[PBEsol] Nb4CoSi [P4/mcc], r2SCAN structure: average Fermi velocity = 2.30 ×10⁵ m/s
[PBEsol] lead-doped TiO2 anatase (1 Pb in place of titanium and 1 vacant oxygen site in 16 formula units), stress-free Pm cell, most stable ordering found, in the frame of the ideal anatase cell with a ≤ b (remark: not checked against measurements): lattice constant a = 3.770 Å, unit-cell edge length b = 3.782 Å, lattice constant c = 9.676 Å, V_f.u. = 34.48 Å3, maximum deviation of the cell angles from 90° = 1.0 deg